Calculated properties

formula	system	method	remark	transition-state energy relative to the separately adsorbed reactants [eV]
hfac* + NH3* → Hhfac* + NH2* on Rh(111)	Hhfac: hexafluoroacetylacetone (enol), hfac: hexafluoroacetylacetonate	RPBE//rev-vdW-DF2	a lower minimum lies just before the saddle	0.89